Simulation summary

CH3CHCH2 adsorbed on Al/Co-terminated CoAl(110) precovered with 6.6 AlCl per nm², 0.91 nm² cell / rev-vdW-DF2 / shortest bond from adsorbate C to surface Co 2.02 Å / shortest bond from adsorbate C to surface Al 2.22 Å / shortest bond from adsorbate H to surface Co 1.68 Å / longest C-H bond length within the adsorbate 1.20 Å / longest C-C bond length within the adsorbate 1.51 Å